First-principles data

compound & symmetry & case & functional & remark & result \\
\hline
BaCaZnBi2 & Cmc21 & (100) surface, 7.1 Å film & DFT (LDA) & - & ionization potential 3.36 eV \\
OsGa2 & Fddd & (001) surface, 10.9 Å film & DFT (PBEsol) & - & γ_surf 2.03 J/m^2 \\
hexagonal AuCu₃ & P6₃/mmc & Ag substitutional on Cu (Ag_Cu), substitution level 1/18 & DFT (r2SCAN) & - & substitutional energy 0.36 eV \\
B2 LaTl & - & (110) facet, slab thickness = 11.1 Å & DFT (PBEsol) & - & work function φ 2.99 eV \\
monoclinic FePTe & P2₁/c & neutral Te on the Fe site (Te_Fe), 36 atoms/cell & DFT (r2SCAN) & - & mean outward displacement of first-shell atoms from the defect site 0.280 Å; maximum host-atom displacement Δr_max 0.369 Å \\
VMoRu & P4/nmm & (100) surface, 6.0 Å film & hybrid DFT (HSE06) & - & calculated energy band gap 0.00 eV \\
hexagonal CaZnPH & P6₃mc & (112̄0) facet, slab thickness = 7.9 Å & DFT (r2SCAN) & - & γ_surf 0.80 J/m^2 \\
trigonal TaVN & P3m1 & - & MVS & - & mean density of states in a window of roughly ±0.4 eV centred on E_F 0.509 states/eV per atom \\
KSrRhH6 & F-43m & (110) surface, 8.1 Å film & DFT (LDA) & doubtful: it includes the strain energy of another functional's geometry & γ_surf 0.53 J/m^2 \\
hexagonal GdCuCd & P6̄2m & (101̄0) facet, slab thickness = 6.4 Å & DFT (r2SCAN) & - & mean density of states in a window of roughly ±0.2 eV centred on E_F 0.765 states/eV per atom; spin polarization P close to the Fermi level 34.64 %; max. atomic spin moment m_s 7.456 μ_B \\
monoclinic Hf₃ZrC₂N₂ & C2/m & neutral Hf-site vacancy (V_Hf) (next to 3 C and 3 N), 32 atoms/cell & DFT (r2SCAN) & - & mean outward displacement of first-shell atoms from the defect site 0.124 Å; maximum host-atom displacement Δr_max 0.150 Å \\
hexagonal CaPtSn & P6̄2m & - & PET-OMat-S (machine-learned potential) & without LO-TO splitting & maximum zone-center phonon frequency (no LO-TO splitting) 205 cm⁻¹ \\
rhombohedral Mo₂CoNiSi₂ & R3m & (112̄0) facet, slab thickness = 7.7 Å & r²SCAN+rVV10 & - & mean density of states in a window of roughly ±0.2 eV centred on E_F 0.886 states/eV per atom \\
Ca2SnSe4 & Cmmm & neutral Se-on-Sn antisite, 28-atom cell, from the pure elements & DFT (r2SCAN) & - & defect formation enthalpy ΔH_f 2.12 eV \\
monoclinic Tl₂HgBr₄ & C2/m & - & hybrid DFT (HSE06) & - & shortest nearest-neighbor distance 2.495 Å \\
orthorhombic ordered InSe₀.₅S₀.₅ & Imm2 & - & HSE06+D3(BJ) & - & calculated energy band gap 1.44 eV \\